Computed values

At the r2SCAN level, tetragonal Ca2PdIn in P4/mmm, no. 123 shows a lowest optical phonon at the zone centre (negative if imaginary) of 68.64 cm⁻¹.
According to HSE06, cubic ordered Ca3In0.5Ga0.5O in Fm-3m, no. 225 (at p = 4 GPa) has a lowest optical phonon at the zone centre (negative if imaginary) of 53.82 cm⁻¹.
At the PBEsol level, orthorhombic WMoRuPt in Pmmm, no. 47 shows a lowest optical phonon at the zone centre (negative if imaginary) of 116.2 cm⁻¹, an electron-phonon coupling constant λ of 0.456 and an electrons' mean free path at 300 K of 8.812 nm.
According to LDA, tetragonal ordered Si0.125Ge0.875 in P-4m2, no. 115 has a lowest optical phonon at the zone centre (negative if imaginary) of 67.73 cm⁻¹.
At the SevenNet-0 (machine-learned potential) level, monoclinic ZrTiP2O in C2/m, no. 12 shows a lowest optical phonon at the zone centre (negative if imaginary) of 48.22 cm⁻¹.
At the HSE06 level, trigonal Ti6O in P-31m, no. 162 (+3.6% [0001] uniaxial strain) shows a lowest optical phonon at the zone centre (negative if imaginary) of 165.8 cm⁻¹.
According to HSE06, PtSi2 in Pnnm has a lowest optical phonon at the zone centre (negative if imaginary) of 86.21 cm⁻¹.
At the MACE-MPA-0 (machine-learned potential) level, cubic Pt7Ni in Fm-3m, no. 225 shows a lowest optical phonon at the zone centre (negative if imaginary) of 66.93 cm⁻¹.
According to PBEsol, cubic TaMn4Os in F-43m, no. 216 has a lowest optical phonon at the zone centre (negative if imaginary) of 100.4 cm⁻¹.
At the PBEsol level, GaAl3N3As in Cm (at 6 GPa) shows a lowest optical phonon at the zone centre (negative if imaginary) of 94.07 cm⁻¹.
At the r2SCAN level, orthorhombic Ba2Au2Sn in Immm, no. 71 (+3% (100) biaxial strain, out-of-plane dimension fixed) shows a lowest optical phonon at the zone centre (negative if imaginary) of 44.11 cm⁻¹.
At the HSE06 level, GaInNAs in Pmn21 shows a lowest optical phonon at the zone centre (negative if imaginary) of 76.00 cm⁻¹.
At the r2SCAN level, cubic ordered Cd0.5Zn0.5In2O4 in F-43m, no. 216 shows a lowest optical phonon at the zone centre (negative if imaginary) of 81.30 cm⁻¹, a mean lattice thermal conductivity at 300 K of 10.04 W/(m K) and a mean lattice thermal conductivity at 300 K with a single isotope of each element of 10.12 W/(m K).
At the PET-OMat-S (machine-learned potential) level, Cu2CoSiS4 in Pc (remark: not the ground state) shows a lowest optical phonon at the zone centre (negative if imaginary) of 64.16 cm⁻¹.
According to MACE-MPA-0 (machine-learned potential), MgCdZn2Te4 in R3m has a lowest optical phonon at the zone centre (negative if imaginary) of 25.87 cm⁻¹.
According to HSE06, monoclinic Mg3Zn3S2Se4 in Cm, no. 8 has a lowest optical phonon at the zone centre (negative if imaginary) of 54.36 cm⁻¹.
According to r2SCAN+D3(BJ)-ATM, rhombohedral In6WO12 in R-3, no. 148 (ε_biax = +3% in the (0001) plane) has a lowest optical phonon at the zone centre (negative if imaginary) of 72.15 cm⁻¹, a mean electronic relative permittivity of 4.877, a long-wavelength refractive index (mean over directions) of 2.208 and a birefringence (extraordinary less ordinary index) of -0.055.
According to r2SCAN, rhombohedral ordered SnS0.25Se0.25Te0.5 in R3m, no. 160 (ε_biax = +2.4% in the (11-20) plane) (remark: doubtful: the cells may differ in a second way, such as a distortion that only some of them made, so their differences needn't come from the stated change) has a lowest optical phonon at the zone centre (negative if imaginary) of 27.97 cm⁻¹.
At the PBEsol level, Cs2CaMg2S4 in C2/m shows a lowest optical phonon at the zone centre (negative if imaginary) of 40.66 cm⁻¹, a mean electronic relative permittivity of 4.176 and a long-wavelength refractive index (mean over directions) of 2.044.
According to r2SCAN, ScInAlN3 in P3m1 (-0.75% uniaxial strain along [1-100]) has a lowest optical phonon at the zone centre (negative if imaginary) of 135.1 cm⁻¹, a mean lattice thermal conductivity at 300 K of 9.321 W/(m K), a lattice thermal conductivity across the c axis at 300 K of 9.790 W/(m K), a lattice thermal conductivity along the c axis at 300 K of 8.383 W/(m K) and a mean lattice thermal conductivity at 300 K with a single isotope of each element of 9.326 W/(m K).
At the Stillinger-Weber (force field) level, Cd2Zn3Te5 in R3m shows a lowest optical phonon at the zone centre (negative if imaginary) of 29.85 cm⁻¹.
At the HSE06 level, orthorhombic Rb2InBi in Cmcm, no. 63 shows a lowest optical phonon at the zone centre (negative if imaginary) of -64.84 cm⁻¹.
According to PET-OMat-S (machine-learned potential), rhombohedral ZnIn4P4Se in R3m, no. 160 has a lowest optical phonon at the zone centre (negative if imaginary) of 35.85 cm⁻¹.
According to PBEsol, tetragonal GeC in P42/mnm, no. 136 has a lowest optical phonon at the zone centre (negative if imaginary) of 74.29 cm⁻¹.
According to PBEsol, monoclinic Ba2N2H in C2/c, no. 15 (ε_biax = +2% in the (001) plane) has a lowest optical phonon at the zone centre (negative if imaginary) of 60.25 cm⁻¹.
According to MACE-MPA-0 (machine-learned potential), NiSn4 in I4/mmm (-1.2% biaxial strain in the (001) plane) has a lowest optical phonon at the zone centre (negative if imaginary) of 26.43 cm⁻¹.
According to MACE-MPA-0 (machine-learned potential), hexagonal WC in P-6m2, no. 187 has a lowest optical phonon at the zone centre (negative if imaginary) of 579.0 cm⁻¹.
At the PET-OMAD-S (machine-learned potential) level, trigonal Cs2AgRhCl6 in P-3m1, no. 164 shows a lowest optical phonon at the zone centre (negative if imaginary) of 39.02 cm⁻¹.
According to HISS, hexagonal WMoCrC3 in P-6, no. 174 has a lowest optical phonon at the zone centre (negative if imaginary) of 234.9 cm⁻¹.
At the r2SCAN level, cubic Al3BN4 in P-43m, no. 215 (ε_biax = -0.5% in the (110) plane) shows a lowest optical phonon at the zone centre (negative if imaginary) of 349.7 cm⁻¹, a mean electronic relative permittivity of 4.478 and a long-wavelength refractive index (mean over directions) of 2.116.
At the r2SCAN level, rhombohedral MgLa2HfO6 in R3, no. 146 (remark: doubtful) shows a lowest optical phonon at the zone centre (negative if imaginary) of -42.90 cm⁻¹, a mean electronic relative permittivity of 4.388, a long-wavelength refractive index (mean over directions) of 2.095 and a birefringence (extraordinary less ordinary index) of -0.095.
According to HSE12s, orthorhombic MoAl2 in Cmmm, no. 65 has a lowest optical phonon at the zone centre (negative if imaginary) of 151.6 cm⁻¹.